Simulation summary

Task: estimate the PBE result for the (11-20) surface of ordered Ga0.5Al0.5Sb (space group P3m1, no. 156) (4.3 Å thick film).
Answer: calculated smallest direct gap 1.403 eV

Task: estimate the LDA result for a (11-20) film of CsRbI2 (about 11 Å thick ({110} on the underlying cubic axes), with Tl for the outermost Rb).
Answer: ionization energy 5.57 eV

Q: What does LDA give for a 2D form of ordered W0.5Mo0.5STe (space group Cm, no. 8) (1 monolayer)?
A: The electron affinity is 4.08 eV.

Task: estimate the PET-OMat-S (machine-learned potential) result for Hf2VCN2 (space group Imm2, no. 44) (remark: not the ground state).
Answer: lowest optical phonon at the zone centre (negative if imaginary) 132.9 cm⁻¹

Q: What does LDA give for ordered SrBiO2Br0.5Cl0.5 (space group Amm2, no. 38)?
A: The shear modulus (Hill average) is 23.35 GPa, the Young's modulus (Hill average) is 60.58 GPa, the highest zone-centre vibration of the computed cell is 561.0 cm⁻¹, the energy of mixing from SrBiO2Br and SrBiO2Cl in the Cmcm structure is 2.343 meV/atom, the Poisson's ratio (Hill average) is 0.297 and the longitudinal speed of sound in a polycrystal is 3.514 km/s.

Task: estimate the PW91 result for the (001) surface of C54 TiSi2 (space group Fddd) (10.6 Å film).
Answer: density of states within about 0.2 eV of the Fermi level 0.566 states/eV per atom

Task: estimate the PBE result for orthorhombic strontium tin oxide (space group Pnma, no. 62).
Answer: lattice constant a 5.818 Å, lattice constant b 8.191 Å, lattice constant c 5.785 Å, density 6.127 g/cm³, mean distance to the nearest neighbour 2.181 Å and shortest distance between two atoms 2.095 Å
Measurements on it find a = 4.033 Å (perovskite, on the paper's own axes) and a density of 6.56 g/cm³ (orthorhombic, powder, X-ray density).

Q: What does PBEsol give for the (100) surface of Sr4BiSb (space group I4mm) (5.0 Å film)?
A: The mean distance to the nearest neighbour is 3.280 Å, the distance between the film's outermost nuclei is 4.431 Å and the shortest distance between two atoms is 3.218 Å.

Q: What does PBEsol give for the (111) surface of bcc elemental iron (space group Im-3m, no. 229) (8.9 Å thick film)?
A: The mean distance to the nearest neighbour is 2.342 Å and the distance between the film's outermost nuclei is 7.812 Å.

Q: What does PBE give for P replacing Se (next to 1 Cd and 3 Zn) in ordered Cd0.25Zn0.75S0.5Se0.5 (space group P3m1, no. 156) (12.5% P doping)?
A: The lattice constant a is 4.005 Å, the lattice constant c is 13.29 Å, the mean distance from the doped site to its 4 nearest neighbours is 2.390 Å and the change in volume per atom is -1.040 %.

Q: What does HSE06@PBE give for the (110) surface of zircon-type ZrSiO4 (4.7 Å thick film)?
A: The ionization energy is 9.05 eV.

Q: What does PBE give for the (010) surface of calcium diantimonide (space group P2_1/m, no. 11) (4.3 Å thick film)?
A: The work function is 4.10 eV.